{"formula": "Ti3TaNb(110)", "sg": "C2/m", "case": "12.8 Å film", "xc": "r²SCAN+D3(BJ)-ATM", "remark": "doubtful: it includes the strain energy of another functional's geometry", "surface formation energy [J/m²]": 2.5}
{"formula": "FeCoPt(11-20)", "sg": "P-6m2", "case": "8.2 Å film", "xc": "DFT (r2SCAN)", "surface formation energy [J/m²]": 2.0}
{"formula": "Sr3NBi(11-20)", "sg": "P63/mmc", "case": "10.9 Å film", "xc": "MACE-MPA-0+D3(BJ) (machine-learned potential)", "surface formation energy [J/m²]": 0.8}
{"formula": "Sr4Sn2Bi5(001)", "sg": "P2/m", "case": "9.9 Å film", "xc": "hybrid DFT (HSE06)", "remark": "doubtful: it includes the strain energy of another functional's geometry", "surface formation energy [J/m²]": 0.4}
{"formula": "Ti3CN2(010)", "sg": "Cmcm", "case": "12.7 Å film", "xc": "MACE-MPA-0 (machine-learned potential)", "surface formation energy [J/m²]": 2.0}
{"formula": "Sr2ZnPAs(110)", "sg": "Cmc21", "case": "16.3 Å film", "xc": "r²SCAN+D3(BJ)-ATM", "surface formation energy [J/m²]": 1.1}
{"formula": "Ca2BiAs(110)", "sg": "P4/mmm", "case": "12.5 Å film", "xc": "DFT (PBEsol)", "surface formation energy [J/m²]": 0.6}
{"formula": "YBiO4(001)", "sg": "P2/c", "case": "8.2 Å film", "xc": "DFT (LDA)", "remark": "doubtful: it includes the strain energy of another functional's geometry", "surface formation energy [J/m²]": 1.4}
{"formula": "Gd2Ge2O7", "sg": "C2/m", "case": "(110) surface, 16.6 Å film", "xc": "rigid-ion Morse (force field)", "surface formation energy [J/m²]": 0.9}
{"formula": "Ba2CuZn", "sg": "P63/mmc", "case": "(10-10) surface, 11.6 Å film", "xc": "DFT (PBEsol)", "surface formation energy [J/m²]": 0.6}
{"formula": "IrRhNi2Al4", "sg": "R-3m", "case": "(11-20) surface, 8.3 Å film", "xc": "MACE-MPA-0 (machine-learned potential)", "surface formation energy [J/m²]": 1.5}
{"formula": "SrRuAlO6(11-20)", "sg": "P312", "case": "10.0 Å film", "xc": "DFT (r2SCAN)", "remark": "doubtful", "surface formation energy [J/m²]": 0.6}
{"formula": "Mg3S2Se", "sg": "Immm", "case": "(010) surface, 13.2 Å film", "xc": "PET-OMAD-S (machine-learned potential)", "surface formation energy [J/m²]": 0.4}
{"formula": "KSnH", "sg": "P21/m", "case": "(010) surface, 11.4 Å film", "xc": "sX-LDA", "remark": "doubtful: it includes the strain energy of another functional's geometry", "surface formation energy [J/m²]": 0.5}
{"formula": "MoInO4", "sg": "Cmmm", "case": "(010) surface, 6.8 Å film", "xc": "vdW-DF-C09", "remark": "doubtful: it includes the strain energy of another functional's geometry", "surface formation energy [J/m²]": 0.8}
{"formula": "MgZr3Pt2PdIn2(010)", "sg": "Amm2", "case": "19.6 Å film", "xc": "DFT (PBEsol)", "surface formation energy [J/m²]": 1.8}